First-principles data

HSE predicts that Al on Hf's site next to N on O's site in HfO2 (space group Pca21) (in its lowest form at each charge) (remark: the supercell may bias an open shell's anisotropy; not checked against measurements) has a lowest principal value of the elastic dipole (positive if it expands the crystal) (charge +1, Fermi level at the valence band top) of 0.3 eV, a middle principal value of the elastic dipole (positive if it expands the crystal) (charge +1, Fermi level at the valence band top) of 1.6 eV and a highest principal value of the elastic dipole (positive if it expands the crystal) (charge +1, Fermi level at the valence band top) of 4.2 eV.